| Formula | Symmetry | Functional | Result |
|---|---|---|---|
| Ba2TiTaO6 | P4/mmm | r2SCAN+D3(BJ) | mean density of states in a window of roughly ±0.2 eV centred on E_F 0.232 states/eV per atom |
| pyrite-type cadmium peroxide | - | GGA-PBEsol | lowest optical phonon frequency at Γ (imaginary shown as negative) 78.95 cm^-1; relative permittivity ε_r (electronic contribution, averaged over directions) 4.560; isotropically averaged refractive index n(λ → ∞) 2.135; signed birefringence (n_ε − n_ω) 0.000 |